DFT results

formula & space group & theory & Te 5s partial density of states at the Fermi level per eV per Te atom & Te 5p partial density of states at the Fermi level per eV per Te atom \\
\hline
La$_{6}$Sb$_{2}$As$_{3}$Te & C2/m & r²SCAN+rVV10 & 0.001 & 0.042 \\